Calculated properties

At the an independent-particle absorption spectrum (r2SCAN+rVV10, shifted to HSE06's gap) level, Cs2LiIr(CN)6 (space group Fm-3m) (gap: HSE06, wavelength: 589, thickness: 500) shows an Abbe value of 43.2.

At the DFT (r2SCAN) level, Li$_{4}$BaSr (space group F$\bar{4}$3m) shows a magnetization M of 0.00 μB per atom.

At the DFT (r2SCAN) level, NdMnSi (space group P4/nmm) shows a heat of formation of -0.62 eV/atom.

At the DFT (r2SCAN) level, Sr$_{5}$Cr$_{4}$O$_{9}$ (space group Cmmm) shows a max. atomic moment of 2.76 μB, a magnetisation μ$_{0M}$ of 0.00 T and an energy gain of the FM state over the most stable alternative spin configuration of -273 meV per magnetic atom.

According to r2SCAN+U, Cd$_{2}$CoFeO$_{6}$ (space group R$\bar{3}$) has a heat of formation of -1.13 eV/atom.

According to DFT (r2SCAN), RbAgNi2F6 (space group R32) has an average volume per atom of 12.8 A^3/atom.

According to DFT (r2SCAN), Mn$_{5}$Ni$_{7}$Cu$_{4}$Ge$_{4}$ (space group C2) has a ρ of 8.36 g cm⁻³, an energy relative to competing phases of 59 meV/atom, a cohesive energy of 4.18 eV/atom and an electronic density of states at the Fermi level N(E$_{F}$) of 0.46 per eV per atom.

At the r2SCAN+U level, sodium cobalt oxide (space group Pna2$_{1}$) shows a max. atomic moment of 2.75 μB, a magnetisation μ$_{0M}$ of 0.00 T and an energy gain of the FM state over the most stable alternative spin configuration of -188 meV per magnetic atom.

At the LDA against the same structure level, Gd(OH)3 (space group P21) (compare: structure) shows a LDA energy relative to the lower-energy structure reported for its trial of 22 meV/atom.

At the DFT (r2SCAN) level, Ti$_{4}$Be$_{3}$Si$_{3}$ (space group P2$_{1}$/m) shows a bulk modulus B of 139 GPa.

According to r2SCAN+rVV10, Sr$_{3}$In$_{2}$As$_{4}$ (space group Pnnm) has a ρ of 5.13 g cm⁻³, an energy relative to competing phases of -15 meV/atom and a cohesive energy of 3.66 eV/atom.

According to DFT (r2SCAN), SrFe2Si2 (space group I4/mmm) (no spin) has a modulus of rigidity of 66 GPa and a Young's modulus of 152 GPa.